With r2SCAN+rVV10, we obtain for the reaction O-H* + GaEt3 → O-GaEt2* + C2H6 (first ligand exchange) on hydroxylated HfO2 (monoclinic) (-111), 2.3 terminal + 2.3 bridging OH/nm^2 (A = 1.31 nm² per surface cell) (remark: other bonds change too) a H-C distance at the transition state (a bond that the reaction forms) of 1.44 Å, a Ga-O distance at the transition state (a bond that the reaction forms) of 1.92 Å, a O-H distance at the transition state (a bond that the reaction breaks) of 1.22 Å, a Ga-C distance at the transition state (a bond that the reaction breaks) of 2.23 Å and a lower bound on the transition state's imaginary frequency of 1000 cm-1.